formula; symmetry; method; result
Nd5AgSe8; I-4; r²SCAN; ion-clamped dielectric constant (r²SCAN) 9.15
Mo5Ge3; #140; r²SCAN; mean energy for a set of vacant lattice sites 0.62 eV